First-principles data

With r2SCAN, we obtain for Cu₃Sc₃Sb₄ [I4̄3d] a density of 6.75 g/cm³, an energy above competing phases of 50 meV/atom and a cohesive energy of 4.02 eV/atom. With r2SCAN, we obtain for Sc₂Ho₄O₉ [C2/m] a volume of 12.7 Å³ per atom. With r²SCAN+rVV10, we obtain for TiHfSe₆ [Pm] a calculated band gap of 0.33 eV. Calculations on Zr₂SiB₂ [P6̄m2] with PBE yield a bulk modulus of 170 GPa. With r²SCAN+U, we obtain for Al₂VO₈As [C2] a bulk modulus of 8 GPa. With r2SCAN, we obtain for Ti2Fe2Co5Al5 [R-3m] an energy of formation of -0.47 eV per atom. Calculations on Eu-123 (Cu₃EuBa₂O₆) with r2SCAN yield a density of 6.63 g/cm³, an energy above competing phases of -31 meV/atom, a cohesive energy of 4.91 eV/atom and a states at Fermi level of 0.52 per eV per atom. With r²SCANh, we obtain for Cu₃Li₅S₄ [P3m1] a net moment of 0.00 μB per atom. Calculations on PtCs₂Te₂ [Immm] with optB86b-vdW yield a net moment of 0.00 μB per atom. Calculations on LaK₆Sb₃ [C2/m] with r²SCAN+rVV10 yield an energy of formation of -0.71 eV per atom. Calculations on Li3Hg [Fm-3m] with PBE yield a density of 5.25 g/cm³, an energy above competing phases of -23 meV/atom, a cohesive energy of 1.54 eV/atom and a states at Fermi level of 0.42 per eV per atom. Calculations on PtNiSr₂O₆ [C2/m] with r2SCAN yield a volume of 12.1 Å³ per atom. Calculations on Mn₄NI₅ [I4̄] with r²SCAN+U yield a spin polarisation of a current along its best direction of 0.0 %, a largest altermagnetic splitting of 0.00 eV, a mean altermagnetic splitting of 0.000 eV and a lead of the best altermagnetic order over the best other of -1.8 meV per magnetic atom. Calculations on YCoRu3B4 [P21/m] with r2SCAN yield a bulk modulus of 249 GPa. Calculations on MoTiLaSrO₆ [Pc] with HSE06 yield a calculated least direct gap of 2.07 eV and a density of 6.22 g/cm³. Calculations on Pd₂SeI₂ [I4₁/amd] with r2SCAN yield a net moment of 0.00 μB per atom.